According to LAK with a full core hole on r2SCAN geometries, an O atom (of a hydroxyl; neighbours In at 2.10 Å (which has 6 O), In at 2.20 Å (6 O), In at 2.27 Å (6 O); H at 1.037 Å; 1.04 Å from the defect) at interstitial H (charge +1; as a hydroxyl; nearest metals In at 2.5 Å, In at 2.6 Å, In at 2.8 Å, In at 2.9 Å and In at 2.9 Å) in amorphous phase of In-Ga-Zn-O with 10:1:1 cation stoichiometry (broadening width 1 eV, energies corrected to reproduce the experimental peak in ZnO) (remark: not checked against measurements; a learned potential made the glass; the structure isn't a minimum in HSE06; includes a lasting rearrangement of the glass) has an O K-edge XAS peak cross-section (1st of 2 peaks) of 0.59 Mb and a σ_abs at O K-edge peak 2 of 2 of 1.46 Mb.
At the DFT-HSE06 level, B on Ga's site next to P on N's site in wurtzite GaN in P63mc (in its lowest form at each charge) (remark: not checked against measurements) shows a lowest eigenvalue of the elastic dipole tensor in charge state 0 (positive for lattice expansion) of -0.9 eV, a P2 (q = 0), elastic dipole tensor eigenvalue with P1 ≤ P2 ≤ P3 (positive for expansion) of 0.3 eV and a P1 in the 0 charge state (elastic dipole principal values ordered P1 ≥ P2 ≥ P3, positive for dilatation of the crystal) of 5.2 eV.
At the rev-vdW-DF2//r2SCAN+rVV10 level, F₂ adsorption on chlorinated monoclinic HfO₂(1̄11) bearing 2.3 μ1-Cl and 6.9 μ2-Cl per nm² (coverage 0.76 per nm², reacted: split into 2 × F (on Hf), 1 F-F bond opened) (remark: not checked against measurements; other products may be lower) shows an energy change on reactive adsorption of the gas-phase molecule (negative if exothermic) of -4.82 eV.
According to DFT-HSE06, an O vacancy near the interface of amorphous Al2O3 on amorphous InGaZn4O7 (1.4 Å into the amorphous InGaZn4O7 from interface 2, at a site bonded to 2 In + 2 Zn) (remark: one site in one model; a metastable level; the glass itself may hold the carrier; this method missed its lab check) has a thermodynamic charge-state transition energy (+1/0) measured from the valence band top of amorphous InGaZn₄O₇ of 1.99 eV, a separation between the amorphous InGaZn₄O₇ conduction-band edge and the +1/0 trap level, EC − Et of 0.49 eV, a thermodynamic charge-state transition energy (+1/0) measured from the valence band top of amorphous Al₂O₃ of 2.13 eV and a separation between the amorphous Al₂O₃ conduction-band edge and the +1/0 trap level, EC − Et of 3.31 eV.
At the r2SCAN+rVV10//rev-vdW-DF2 level, the reaction Ti(CH3)(NH3)Cp2* → Ti(CH3)(NH2)Cp2* + H* on N/Ti-terminated TiN(100) (remark: the same calculation in rev-vdW-DF2 missed its lab check) shows an Ea from the adsorbed reactant of 0.63 eV.
At the RPBE//rev-vdW-DF2 level, the reaction Al(N(CH3)2)Cl2* → Al(N(CH3)2)Cl* + Cl* on Al/Ni-terminated NiAl(110) shows an Ea from the adsorbed reactant of 0.41 eV and an ETS relative to the gas-phase reactant of -0.50 eV.
According to PBEsol + SOC + Landauer transport, the Σ25 (534)[11-2] symmetric tilt grain boundary in fcc Ir (remark: the same calculation in r2SCAN missed its lab check; may not be converged) has an area-specific resistance of 0.619 fΩ m², an electron reflection coefficient R (mean) of 53.5 % and a ballistic Landauer conductance per unit area of 0.8641 ×10¹⁵ S/m².
At the HSE06 (partly with r2SCAN force constants) + T-matrix and Boltzmann transport level, a Ni atom occupying a Si lattice site in 4H-SiC in P6₃mc, No. 186 (4H polytype, hexagonal silicon site, q = -1, 3 unpaired spins, without phonon-carrier scattering, defect density 1e20 cm⁻³) (remark: the same calculation in r2SCAN missed its lab check on dopants that give free carriers; the defect's scattering is probably a little low; leaves out scattering by the defect's spin or reorientation; from a small supercell, whose images affect the defect strongly) shows a mode-averaged phonon-defect scattering rate at ν = 2 THz of 0.16 ns⁻¹, a mode-averaged phonon-defect scattering rate at ν = 3 THz of 1.1 ns⁻¹, a mode-averaged phonon-defect scattering rate at ν = 4 THz of 6.1 ns⁻¹, a mode-averaged phonon-defect scattering rate at ν = 6 THz of 260 ns⁻¹, a mode-averaged phonon-defect scattering rate at ν = 8 THz of 91 ns⁻¹ and a mode-averaged phonon-defect scattering rate at ν = 12 THz of 81 ns⁻¹.
At the DFT-r2SCAN level, a Zn atom (bonded to 4 O; 2.82 Å from the defect) at interstitial H (charge +1; as a hydroxyl; nearest metals Zn at 2.5 Å, In at 2.7 Å, Zn at 2.7 Å, In at 2.8 Å and Zn at 2.8 Å) in amorphous phase of In-Ga-Zn-O with 3:1:1 cation stoichiometry (remark: not checked against measurements; a learned potential made the glass; without the cell's charged background, about 0.2 eV higher per unit of positive charge; with the core hole its sign may differ) shows a ΔEB(Zn 1s, initial state) with respect to the pristine-film Zn average of 0.44 eV and a ΔEB(Zn 1s, initial state) with respect to the same site in the defect-free cell of -0.13 eV.
According to DFT-r2SCAN, the 24 Ga atoms in amorphous form of InGaZnO₄ (sample 5, generated by quenching, no defect introduced) (remark: not checked against measurements; a learned potential made the glass) has a width (standard deviation) of the distribution of initial-state 1s shifts over gallium atoms of 0.24 eV, a most negative Ga 1s core-level binding-energy shift from the average (initial-state approximation) of -0.46 eV and a highest Ga 1s binding energy shift from the atoms' average in the initial-state approximation of 0.43 eV.
At the transition-state theory on rev-vdW-DF2//r2SCAN+rVV10 level, the reaction [C4H9S]* + Ti(NMe2)4 → NMe2* + [C4H9S]Ti(NMe2)3 (Ti(NMe2)4 = tetrakis(dimethylamido)titanium) at a full inhibitor layer of butanethiol (bound by BuSH + OH* → C4H9S* + H2O; 2.7 per nm²) on amorphous TiO₂ film surface with an areal OH density of 4.1/nm² (1.46 nm² surface unit cell, gas-phase pressure of 10 Pa) (remark: not checked against measurements; no saddle was found; one patch of a glass that a learned potential made; the products lie above the transition state; with estimated vibrations) shows a log10 of the reaction probability per surface collision at 250 °C of -2.6.
At the DFT-HSE06 level, GaN (wurtzite), Sc content 33.3% of cation sites (zero stress, one Ga₃₂Sc₁₆N₄₈ special quasirandom structure (SQS)) (remark: the same calculation in r2SCAN+rVV10 missed its lab check) shows an in-plane optical dielectric constant (perpendicular to c) of 5.36 and an ion-clamped dielectric constant parallel to c of 5.51.
At the transition-state theory on rev-vdW-DF2//r2SCAN+rVV10 level, the reaction HfI4 → HfI3* + I* on a-Si₃N₄ with 4.3 NH₂/nm² and 4.3 NH/nm² (1.16 nm² surface unit cell, gas-phase pressure of 10 Pa) (remark: this method missed its lab check on sticking probabilities; includes a surface proton's move; its edge-sharing tetrahedra may be unusually reactive; one patch of a glass that a learned potential made; the product can fall back, so it assumes a further step that takes 1 s; the saddle may be that of another motion; the slab has a lower form; with estimated vibrations) shows a lg(r_net / s⁻¹) per site, competing pathways excluded, T = 150 °C of -7.8, a lg(r_net / s⁻¹) per site, competing pathways excluded, T = 250 °C of -4.0, a lg(r_net / s⁻¹) per site, competing pathways excluded, T = 350 °C of -2.0 and a lg(r_net / s⁻¹) per site, competing pathways excluded, T = 450 °C of -2.9.
According to r2SCAN+rVV10, Cr adatom on a free-standing InSe monolayer containing a single top-layer Se vacancy (at the transition state for crossing the sheet) has a height above the mid-plane of the sheet of 1.76 Å, a net atomic charge of Cr from Bader analysis of 0.69 e, a local magnetic moment on the Cr atom from Hirshfeld partitioning of 3.89 μ_B, a total spin magnetic moment of 4 μ_B, a shortest Cr-Se distance of 2.43 Å and a shortest Cr-In distance of 2.70 Å.
According to HSE06-D3(BJ)//r2SCAN+rVV10, the ligand transfer F* + Hhfac → hfac* + HF, which hands hfac to a top In atom (originally bonded to 6 F) on InF₃(011̄2) surface (1.17 nm² surface cell) (remark: r2SCAN+rVV10 missed its lab check on barriers; the product has a lower form) has an effective activation energy Ea,eff (largest uphill climb from any state to a later one, desorption included) of 1.34 eV.
According to DFT-r2SCAN, AlN in the flat-layer P6_3/mmc-type hexagonal structure (planarity imposed), with Mg on 8.33% and Si on 8.33% of cation sites (zero stress, one Al₄₀Mg₄Si₄N₄₈ special quasirandom structure (SQS)) (remark: not checked against measurements) has an a-axis lattice constant of 3.301 Å and a unit-cell dimension along the c axis of 4.137 Å.
According to PBEsol on rescaled r2SCAN geometries, cubic RuAl in Pm3̄m, No. 221 has a bulk electronic density of states at EF of 0.794 states/(eV atom).
At the DD-r2SCAN level, a substitutional Re impurity in Ge (spin state with total moment 1 μB for defect charge 0 and 0 μB for defect charge -1) shows a (0/-1) charge transition level above the VBM of 0.07 eV and a (0/-1) charge transition level below the CBM of 0.63 eV.
At the B2GP-PLYP-D3(BJ)//ωB97X-D3(BJ) level, cleavage of the WCl₂–H bond in gas-phase WHCl₂ (remark: not checked against measurements; a ground state's spin is unsure) shows a dissociation energy at 0 K of 2.94 eV.
At the optB88-vdW//rev-vdW-DF2 level, cubic NiSi₂(311) in Fm3̄m, No. 225 (outer planes as cut: Ni/Si/Si/Ni at depths of 0.0/0.4/1.2/1.6 Å) (remark: not checked against measurements; in this method the crystal is unstable against its neighbouring phases) shows an E_surf (at mid-range chemical potentials) of 1.62 J m-2.
According to PBE0-D3(BJ), gaseous CuCp has a permanent dipole moment of 2.35 D, a HOMO energy, E_HOMO of -5.68 eV, a calculated E_LUMO − E_HOMO of 3.53 eV, a ZPE correction to the electronic energy of 216.4 kJ/mol, a standard molar entropy at 298 K of 303 J/(mol K) and a harmonic wavenumber of the strongest infrared band of 784 cm⁻¹.
At the rev-vdW-DF2 level, the Si-terminated hexagonal MoSi₂(101̄1) surface with a layer of adsorbed Mo atoms (surface cell area 1.07 nm²) (remark: lies above a mixture of thinner and denser layers in rev-vdW-DF2) shows a work function Φ at 16.9 nm⁻² of 4.28 eV, a mean Bader charge per adsorbate at 16.9 per nm² of 0.05 e, a work function Φ at 17.8 nm⁻² of 4.30 eV and a mean Bader charge per adsorbate at 17.8 per nm² of 0.05 e.
According to DFT-HSE06, Al₀.₆₇Sc₀.₃₃N (wurtzite), La content 16.7% of cation sites (zero stress, one Al₂₄Sc₁₆La₈N₄₈ special quasirandom structure (SQS)) (remark: this method missed its lab check) has a calculated E_gap (counting any defect levels) of 3.26 eV.
According to DFT-r2SCAN, a substitutional Te impurity in Si (spin state with total moment 1 μB for defect charge +1 and 0 μB for defect charge 0) (remark: such values missed their lab check) has a full width at half maximum of the emission band at 0 K for electron capture at charge +1 of 0.05 eV and a luminescence band width at 0 K for capture of a hole by the defect with charge 0 of 0.05 eV.